| compound | symmetry | case | theory | result |
|---|---|---|---|---|
| hexagonal SrCu₂Ga₃ | #191 | on the lattice of SrPd2Ga3 | HSE06 | density of states within about 0.2 eV of the Fermi level 0.287 states/eV per atom |
| orthorhombic HfZrPt₂Ga₄ | #38 | at 16 GPa | r²SCAN | density of states within about 0.2 eV of the Fermi level 0.299 states/eV per atom |
| MgLuAu2Zn2 | P-3m1 | on the lattice of MgLaAu2Zn2 | SCAN+rVV10 | calculated band gap 0.00 eV |
| trigonal Fe₂Co | #164 | -3% biaxial strain in the (0001) plane | PBEsol | volume 10.6 Å³ per atom |
| tetragonal Zr₂ZnAl | #123 | - | optPBE-vdW | formation energy -0.36 eV per atom |
| tetragonal HfSn₂SiO₈ | #119 | - | PBEsol | bulk modulus 186 GPa |
| tetragonal TiCu₂Pt | #99 | - | PBEsol | bulk modulus 181 GPa |
| hexagonal TaNi₅ | #189 | -3% uniaxial strain along [0001] | PBEsol | volume 11.3 Å³ per atom |